Rh incorporated on the Zr sublattice in t-ZrO$_{2}$ was studied in r2SCAN with HSE06 band edges (remark: such peaks were too low in GaN), where its emission peak if radiative (electron capture at charge 0) equals 2.10 eV.